Calculated properties

[DFT-PBEsol] chalcopyrite AgInTe2, substitutional yttrium on the silver site (YAg), site fraction 1/8 (remark: doubtful): substitution energy = -0.6 eV
[DFT-PBEsol] MgYAu2 (space group Fm-3m), Cd substituting for Mg, 1 in 8: substitution energy = 0.4 eV
[DFT-r2SCAN] D019 WCo3, substitutional arsenic on the tungsten site (AsW), site fraction 1/6 (remark: doubtful: it includes the strain energy of another functional's geometry): substitution energy = 0.5 eV
[N12] Mn2Sn3O8 (space group C2/m), P substituting for O (next to 3 Sn), 1 in 16 (remark: doubtful: it includes the strain energy of another functional's geometry): substitution energy = 3.8 eV